{"compound": "dissociative electron attachment to gas-phase InH2Cl yielding Cl⁻ and InH2", "method": "B2GP-PLYP-D3(BJ)//ωB97X-D3(BJ)", "remark": "not checked against measurements", "thermochemical threshold at 0 K [eV]": 0.66}
{"compound": "the gas-phase dissociative electron attachment e⁻ + Ti(SiH3)Cl3 → Ti(SiH3)Cl2 + Cl⁻", "method": "r²SCAN-D4//ωB97X-D3(BJ)", "remark": "not checked against measurements", "thermochemical threshold at 0 K [eV]": 0.97}
{"compound": "dissociative attachment process e + PtCl3 → Cl + PtCl2⁻ in the gas phase", "method": "PBE0-D3(BJ)//ωB97X-D3(BJ)", "remark": "not checked against measurements", "thermochemical threshold at 0 K [eV]": -1.49}
{"compound": "gas-phase dissociative electron attachment e⁻ + BuPO3H2 → CH3CHCH2CH2P(O)(OH)2⁻ (rearranged) + H", "system": "parent molecule: butylphosphonic acid", "method": "ωB97M-V//ωB97X-D3(BJ)", "remark": "not checked against measurements", "thermochemical threshold at 0 K [eV]": 0.84}
{"compound": "the gas-phase ion-pair formation e⁻ + Ir(acac)(CO) → Ir(CO)⁺ + acac⁻ + e⁻", "system": "acac: acetylacetonato", "method": "r²SCAN-D4//ωB97X-D3(BJ)", "remark": "not checked against measurements", "thermochemical threshold at 0 K [eV]": 9.75}
{"compound": "the gas-phase dissociative electron attachment e⁻ + TaF5(OH2) → TaF5⁻ + H2O", "method": "B2GP-PLYP-D3(BJ)//ωB97X-D3(BJ)", "remark": "not checked against measurements", "thermochemical threshold at 0 K [eV]": -0.18}
{"compound": "dipolar dissociation (DD) channel e⁻ + POBr → O⁻ + [PBr]⁺ + e⁻ (gas phase)", "method": "PBE0-D3(BJ)//ωB97X-D3(BJ)", "remark": "not checked against measurements", "thermochemical threshold at 0 K [eV]": 13.89}
{"compound": "the gas-phase dissociative ionization e⁻ + Ti(NH2)(NMe2) → Ti(NH2)⁺ + NMe2 + 2 e⁻", "method": "PBE0-D3(BJ)//ωB97X-D3(BJ)", "remark": "not checked against measurements; a structure keeps a stray imaginary mode", "thermochemical threshold at 0 K [eV]": 9.73}
{"compound": "gas-phase dissociative electron attachment e⁻ + Rh(Me-amd)2 → Rh(Me-amd)⁻ + Me-amd", "system": "Me-amd: N,N'-dimethylacetamidinato", "method": "PBE0-D3(BJ)//ωB97X-D3(BJ)", "remark": "not checked against measurements; a ground state's spin is unsure", "thermochemical threshold at 0 K [eV]": 3.55}
{"compound": "ion-pair production in the gas phase (e + Ti(NH2)3 → Ti(NH2)2⁺ + NH2⁻ + e)", "method": "ωB97M-V//ωB97X-D3(BJ)", "remark": "not checked against measurements", "thermochemical threshold at 0 K [eV]": 9.72}
{"compound": "gas-phase dissociative ionization e⁻ + Si(OH)3(OEt) → Si(OH)2(OEt) + OH⁺ + 2 e⁻", "method": "ωB97M-V//ωB97X-D3(BJ)", "remark": "not checked against measurements", "thermochemical threshold at 0 K [eV]": 18.90}
{"compound": "gas-phase ion-pair formation e⁻ + GaMe(O2CH) → Ga(O2CH)⁺ + CH3⁻ + e⁻", "method": "r²SCAN-D4//ωB97X-D3(BJ)", "remark": "not checked against measurements", "thermochemical threshold at 0 K [eV]": 10.39}